Computed values

DFT (LDA) predicts that rhombohedral Co2Ni2Cu (R3m) (+0.75% biaxial strain in the (0001) plane) (remark: doubtful) has a strain normal to the (0001) plane of -0.457 %. DFT-PBE gives L11 PtCu (R-3m) (+1% biaxial strain in the (0001) plane) a strain normal to the (0001) plane of -0.847 %.